First-principles data

[r²SCAN+U] Mg2NiO3 (space group P-3m1): nearest-neighbour bond length d(Mg–O) = 2.09 Å, nearest-neighbour bond length d(Ni–O) = 2.10 Å
[r²SCAN with spin–orbit coupling] Th3N4 (space group R-3m): intrinsic thermopower at 900 K with a scattering rate proportional to the density of states = 194 μV/K
[DFT (r2SCAN)] Zr3SiO8 (space group I-42m): powder d_eff = 3.22 pm/V, largest nonlinear optical coefficient d with fundamental and second harmonic polarised in the same direction = 4.40 pm/V, Miller's delta = 0.068 pm/V
[DFT (r2SCAN)] MnPt2 (space group I4_1/amd): mean force-constant self-term for Mn = 120 N/m, mean force-constant self-term for Pt = 185 N/m